We ran r2SCAN ΔSCF on the Se-Sn pair (Se_Si–Sn_Si) in silicon (Si) (charge +2, atom: Se with 3 Si at 2.48 Å and 1 Sn at 2.74 Å, part of the defect) (remark: such values missed their lab check, which had only other elements; one k-point can split like atoms by about 0.3 eV; less sure, as charge may have moved towards the hole) and found that its ΔEB(Se 3d) relative to Se_Si (q = 0) is 1.18 eV and its core-hole screening contribution to the Se 3d binding-energy shift with respect to substitutional Se_Si with charge 0 is 0.14 eV.
When the O-vacancy pair (O_Se–Va_W) in 2H-tungsten diselenide (2H polytype, at the measured lattice, charge -2, atom: Se with 2 W at 2.47 to 2.52 Å, 2.5 Å from the defect) is calculated with HSE06 ΔSCF on r2SCAN geometries (remark: such values missed their lab check, which had only other elements; the ground state's spin is unsure), the Se 3d binding energy shift with respect to the pristine bulk is -1.88 eV.
When a Se atom (bonded to 3 W at 2.49 to 2.54 Å; 3.1 Å from the defect's centre; 1.7 Å into the monolayer WSe2 from the interface) at a Se vacancy (charge 0; 1.6 Å into the monolayer WSe2 from the interface) in a stack of a-HfO₂-coated WSe₂ monolayer is calculated with r2SCAN ΔSCF on HSE06+D3(BJ) geometries (remark: atoms' shifts narrowly missed their lab check; one small model of the interface), the ΔEB(Se 3d) relative to the same atom in the defect-free system is -0.02 eV.
When Se on O's site in bixbyite In2O3 (space group Ia-3) (charge +2, atom: Se with 1 O at 1.84 Å and 3 In at 2.45 to 2.69 Å, part of the defect) is calculated with r2SCAN ΔSCF (remark: such values missed their lab check, which had only other elements), the ΔEB(Se 3d) relative to Se_O (q = 0) is 2.52 eV, the initial-state contribution to the Se 3d core-level shift relative to substitutional Se on the O site in charge state 0 is 2.46 eV and the core-hole screening contribution to the Se 3d binding-energy shift with respect to substitutional Se_O with charge 0 is 0.06 eV.